formula & space group & system & method & remark & result \\
\hline
orthorhombic Sb$_{2}$Se$_{3}$ & Pnma & S at the Se position, on the 4c site with 3 Sb neighbours at a mean 2.76 Å & r2SCAN+rVV10 & - & Bader charge of the S atom in charge state +2 -0.53 e; Bader charge of the S atom in charge state 0 -0.82 e \\
4H-SiC & - & pair made of F at the C position and vanadium at the Si position, 4H polytype, charge +1, spin 3/2, on the hexagonal site of C and the quasi-cubic site of Si, about C1 symmetry, nucleus: V with 3 C at 2.00 to 2.04 Å and 1 F at 2.05 Å, part of the defect and with the most spin & DD-PBE0 on HSE06 geometries & transition-metal guests' couplings missed their lab check; this charge is never the stable one; a state with opposed spins is lower; the ground state is unsure; the orbital term is left out, and may be large & isotropic hyperfine constant a$_{iso}$ of vanadium-51 -38.9 MHz; dipolar ⁵¹V hyperfine coupling T (A∥ = a$_{iso}$ + 2T) 14.4 MHz \\
the product complex of the gas-phase ligand exchange PtH2(CH3)Cp + AlH3 → PtH3Cp + AlH2(CH3) & - & singlet & ωB97X-D3(BJ) & - & interatomic distance R(Pt-C) for the bond cleaved during the reaction 3.83 Å; Mayer bond order of the Pt–C bond broken in the reaction 0.00; interatomic distance R(Al-H) for the bond cleaved during the reaction 3.67 Å; Mayer bond order of the Al–H bond broken in the reaction 0.00; r(Pt–H) for the bond made in the reaction 1.55 Å; Mayer bond order of the Pt–H bond formed in the reaction 0.83 \\
HfO$_{2}$ (amorphous) on WS$_{2}$ (monolayer) & - & O atom (bonded to 4 Hf at 2.11 to 2.34 Å; 2.4 Å from the defect's centre; 4.7 Å into the amorphous HfO2 from the interface) at an O vacancy (charge +2; 5.2 Å into the amorphous HfO2 from the interface) in a stack & PBEsol ΔSCF on HSE06+D3(BJ) geometries & atoms' shifts narrowly missed their lab check; one small model of the interface; includes a wider rearrangement of the stack & O 1s XPS peak shift toward higher binding energy from the average position inside the amorphous HfO$_{2}$ before the defect is introduced 1.14 eV; initial-state term of the O 1s XPS chemical shift, measured from the mean peak position within the amorphous HfO$_{2}$ layer of the model without the defect 1.18 eV; final-state contribution to the O 1s core-level shift relative to the mean line inside defect-free amorphous HfO$_{2}$ -0.04 eV \\